D019 MoIr<sub>3</sub> (+1.5% biaxial strain in the (0001) plane, other dimensions held) was studied in r2SCAN meta-GGA, where its frequency of the lowest Γ-point optical mode (negative values denote imaginary frequencies) equals 92.70 cm-1.
Within HISS, Cs2PoBr2Cl4 (I4/mmm) is found to have a calculated band gap of 3.9 eV.